{"compound": "(2×1)-reconstructed Si0.5Ge0.5(100) surface with each dimer atom capped by a single hydrogen atom", "system": "reaction Si-H* + HfCl4 → Si-HfCl3* + HCl (ligand exchange on a hydrogen-ended surface), 1.22 nm² surface cell", "method": "transition-state theory on HSE06-D3(BJ)//r2SCAN+rVV10", "remark": "not checked against measurements; one random arrangement of the alloy; the products lie above the transition state", "log10 of the rate constant of crossing the barrier in s⁻¹ (from the adsorbed state, 300 °C)": -0.4, "log10 of the rate constant of crossing the barrier in s⁻¹ (from the adsorbed state, 400 °C)": 1.7}
{"compound": "Si(110) surface with all other surface sites capped by H", "system": "reaction GeH4(g) → GeH3* + H* (dissociative adsorption) at two bonded surface atoms (bare Si and bare Si), 1.25 nm² surface cell", "method": "transition-state theory on HSE06-D3(BJ)//r2SCAN+rVV10 with a CCSD(T) cluster correction", "remark": "r2SCAN+rVV10 missed its lab check on barriers", "log10 of the rate constant of crossing the barrier in s⁻¹ (from the adsorbed state, 800 °C)": 9.7}
{"compound": "OH-covered a-SiO2 with 4.1 OH nm⁻²", "system": "reaction O-H* + O-Zr(NMe2)3* → (O)2Zr(NMe2)2* + HNMe2 (later ligand exchange; following O-H* + Zr(NMe2)4 → O-Zr(NMe2)3* + HNMe2; the grafted Zr is bonded to one O of the surface), 1.45 nm² surface cell", "method": "transition-state theory on rev-vdW-DF2//r2SCAN+rVV10", "remark": "r2SCAN+rVV10 missed its lab check on barriers; may be largely strain; one patch of a glass that a learned potential made", "log10 of the rate constant of crossing the barrier in s⁻¹ (100 °C)": 11.9, "log10 of the rate constant of crossing the barrier in s⁻¹ (200 °C)": 12.0, "log10 of the rate constant of crossing the barrier in s⁻¹ (300 °C)": 12.1, "log10 of the rate constant of crossing the barrier in s⁻¹ (400 °C)": 12.2}
{"compound": "hydroxylated monoclinic-phase ZrO2 (001), bridging OH site density 7.5 per nm²", "system": "reaction O-H* + AlMe2Cl → O-AlMeCl* + CH4 (first ligand exchange), 1.07 nm² surface cell", "method": "transition-state theory on RPBE//r2SCAN+rVV10", "remark": "r2SCAN+rVV10 missed its lab check on barriers", "log10 of the rate constant of crossing the barrier in s⁻¹ (from the adsorbed state, 100 °C)": 5.9, "log10 of the rate constant of crossing the barrier in s⁻¹ (from the adsorbed state, 200 °C)": 7.3, "log10 of the rate constant of crossing the barrier in s⁻¹ (from the adsorbed state, 300 °C)": 8.3, "log10 of the rate constant of crossing the barrier in s⁻¹ (from the adsorbed state, 400 °C)": 8.9}
{"compound": "H-passivated Si0.25Ge0.75(001) with a 2×1 reconstruction", "system": "reaction H* + H* → H2(g) (recombinative desorption) at the two atoms of one dimer (Si-H and Si-H), 2.51 nm² surface cell", "method": "transition-state theory on rev-vdW-DF2//r2SCAN+rVV10", "remark": "r2SCAN+rVV10 missed its lab check on barriers; one random arrangement of the alloy", "log10 of the rate constant of crossing the barrier in s⁻¹ (300 °C)": -7.3, "log10 of the rate constant of crossing the barrier in s⁻¹ (400 °C)": -4.2, "log10 of the rate constant of crossing the barrier in s⁻¹ (500 °C)": -1.9}
{"compound": "hydroxylated rutile SnO2(110) (4.7 terminal OH nm⁻², 4.7 bridging OH nm⁻²)", "system": "reaction OH* + MeSO3H → O3SMe* + H2O (surface group's replacement), 1.29 nm² surface cell", "method": "transition-state theory on rev-vdW-DF2//r2SCAN+rVV10", "remark": "not checked against measurements; sensitive to the slab's thickness", "log10 of the rate constant of crossing the barrier in s⁻¹ (from an intermediate, 300 °C)": 7.2, "log10 of the rate constant of crossing the barrier in s⁻¹ (from an intermediate, 400 °C)": 8.0}
{"compound": "otherwise clean Si(001)-(2×1) with one subsurface P atom directly below the reaction site", "system": "reaction SiH3* → SiH2* + H* (decomposition of an adsorbed fragment; the group's H moves to a surface Si atom that is three or more bonds from its site, and its Si atom bonds to a surface Si atom that is two bonds from its site) at the two atoms of one dimer (Si-SiH3 and Si-H), 2.36 nm² surface cell", "method": "transition-state theory on rev-vdW-DF2//r2SCAN+rVV10", "remark": "r2SCAN+rVV10 missed its lab check on barriers; a bare dimer is flat rather than buckled in some state; a lower path may exist; its electronic state is in doubt", "log10 of the rate constant of crossing the barrier in s⁻¹ (400 °C)": 5.7, "log10 of the rate constant of crossing the barrier in s⁻¹ (600 °C)": 7.3, "log10 of the rate constant of crossing the barrier in s⁻¹ (800 °C)": 8.4, "log10 of the rate constant of crossing the barrier in s⁻¹ (1000 °C)": 9.1}
{"compound": "otherwise clean adatom-terminated Ge(111)(2×2)", "system": "reaction Cl* + H* → HCl(g) (recombinative desorption) at an adatom and the nearest rest atom (Ge-Cl and Ge-H), 1.66 nm² surface cell", "method": "transition-state theory on RPBE//r2SCAN+rVV10", "remark": "r2SCAN+rVV10 missed its lab check on barriers; the products lie above the transition state", "log10 of the rate constant of crossing the barrier in s⁻¹ (300 °C)": 3.6, "log10 of the rate constant of crossing the barrier in s⁻¹ (400 °C)": 5.1, "log10 of the rate constant of crossing the barrier in s⁻¹ (500 °C)": 6.2}
{"compound": "bilayer-stepped 4H-SiC(000-1), otherwise H-saturated", "system": "reaction PH2* → PH* + H* (decomposition of an adsorbed fragment; the group's H moves to a surface Si atom that is two bonds from its site) at two neighbouring atoms of a step's edge (Si-PH2 and bare Si), 2.62 nm² surface cell", "method": "transition-state theory on RPBE//r2SCAN+rVV10", "remark": "r2SCAN+rVV10 missed its lab check on barriers", "log10 of the rate constant of crossing the barrier in s⁻¹ (1100 °C)": 11.7, "log10 of the rate constant of crossing the barrier in s⁻¹ (1350 °C)": 11.9, "log10 of the rate constant of crossing the barrier in s⁻¹ (1600 °C)": 12.0}
{"compound": "Re(0001) + 1.0 Br nm⁻² (terrace)", "system": "etch step *Re + *Br → ReBr(g) (the Re is an adatom, and takes Br from the terrace), 1.05 nm² surface cell", "method": "transition-state theory on rev-vdW-DF2//r2SCAN+rVV10", "remark": "not checked against measurements; the products lie above the transition state", "log10 of the rate constant of crossing the barrier in s⁻¹ (25 °C)": 4.4, "log10 of the rate constant of crossing the barrier in s⁻¹ (250 °C)": 8.0, "log10 of the rate constant of crossing the barrier in s⁻¹ (600 °C)": 9.9}
{"compound": "adsorbate-free anatase TiO2(101)", "system": "reaction HfCl3* → HfCl2* + Cl* (further dissociation; following HfCl4 → HfCl3* + Cl*; the grafted Hf is bonded to three O of the surface), 1.16 nm² surface cell", "method": "transition-state theory on HSE06-D3(BJ)//r2SCAN+rVV10", "remark": "not checked against measurements", "log10 of the rate constant of crossing the barrier in s⁻¹ (100 °C)": 11.1, "log10 of the rate constant of crossing the barrier in s⁻¹ (200 °C)": 11.3, "log10 of the rate constant of crossing the barrier in s⁻¹ (300 °C)": 11.5, "log10 of the rate constant of crossing the barrier in s⁻¹ (400 °C)": 11.6}
{"compound": "hydroxylated α-Al2O3(0001), with 15.3 bridging OH per nm²", "system": "reaction O-H* + O-MoF5* → (O)2MoF4* + HF (later ligand exchange; following O-H* + MoF6 → O-MoF5* + HF; the grafted Mo is bonded to one O of the surface), 1.37 nm² cell", "method": "transition-state theory on HSE06-D3(BJ)//r2SCAN+rVV10", "remark": "r2SCAN+rVV10 missed its lab check on barriers; a higher saddle may lie on the way; a lower path may exist", "log10 of the rate constant of crossing the barrier in s⁻¹ (100 °C)": -8.3, "log10 of the rate constant of crossing the barrier in s⁻¹ (200 °C)": -4.1, "log10 of the rate constant of crossing the barrier in s⁻¹ (300 °C)": -1.4, "log10 of the rate constant of crossing the barrier in s⁻¹ (400 °C)": 0.6}
{"compound": "β-Si3N4(0001) with 6.0 NH2 and 6.0 NH per nm²", "system": "etch step (*N)2(*NH)GeF + HF(g) + H2O(g) → (*N)2GeF2···*NH2 + H2O(g) (HF adding across the Ge-N back bond (to *NH), with H2O as the proton's relay; Ge in place of the reacting Si atom), 1.50 nm² cell", "method": "transition-state theory on HSE06-D3(BJ)//r2SCAN+rVV10 with a ωB97M-V cluster correction", "remark": "r2SCAN+rVV10 missed its lab check on barriers", "log10 of the rate constant of crossing the barrier in s⁻¹ (from the adsorbed state, 25 °C)": -7.8, "log10 of the rate constant of crossing the barrier in s⁻¹ (from the adsorbed state, 250 °C)": 0.6, "log10 of the rate constant of crossing the barrier in s⁻¹ (from the adsorbed state, 600 °C)": 5.1}
{"compound": "MgCl2(10-14) surface", "system": "ligand transfer Cl* + Sn(acac)2 → acac* + SnCl(acac), which hands acac to a top Mg atom (originally bonded to 5 Cl), 1.56 nm² surface cell", "method": "transition-state theory on RPBE//r2SCAN+rVV10", "remark": "r2SCAN+rVV10 missed its lab check on barriers; a lower path may exist; the products lie above the transition state", "log10 of the rate constant of crossing the barrier in s⁻¹ (from the adsorbed state, 150 °C)": 2.6, "log10 of the rate constant of crossing the barrier in s⁻¹ (from the adsorbed state, 250 °C)": 4.4, "log10 of the rate constant of crossing the barrier in s⁻¹ (from the adsorbed state, 350 °C)": 5.7}